AuSn2Sb [R3m] / rev-vdW-DF2 (remark: doubtful: it includes the strain energy of another functional's geometry) / ΔEf: -0.04 eV atom⁻¹